First-principles data

Compound, System, Method, Remark, Result
clean AlN(11-20), "reaction GeH4(g) → GeH3* + H* (dissociative adsorption; GeH3 goes to the N atom and H to the Al atom) at two bonded surface atoms (bare Al and bare N), 1.07 nm² cell", r²SCAN+rVV10, -, "μz(TS) − μz(initial surface) per cell with z pointing out of the surface 0.01 e Å; change in the cell's outward dipole with the products adsorbed, from the surface before the step 0.07 e Å"
silicon (100) surface in the 2×1 reconstruction with one hydrogen atom at each end of every dimer, "etch step (*Si)2(*SiH)Si• + ClF3(g) → (*Si)2(*SiH)SiF + ClF2(g) (the dangling bond taking F from ClF3), 1.18 nm² cell", r²SCAN+rVV10, a structure isn't fully relaxed, "change in supercell dipole along the outward surface normal, from the pre-reaction surface to the post-reaction surface free of gaseous products -0.12 e Å"